Computed values

the gas-phase ligand exchange Cu(acac)2 + SiH3N(CH3)2 → Cu(N(CH3)2)(acac) + SiH3OC(CH3)(CHC(CH3)(O)), acac: acetylacetonate by transition-state theory with Eckart tunneling on PW6B95-D3(BJ)//ωB97X-D3(BJ) (remark: not checked against measurements) → log10 k_HPL at 100 °C (k in cm³/molecule/s) -25.6, log10 k_HPL at 200 °C (k in cm³/molecule/s) -23.5, log10 k_HPL at 300 °C (k in cm³/molecule/s) -22.2, log10 k_HPL at 400 °C (k in cm³/molecule/s) -21.2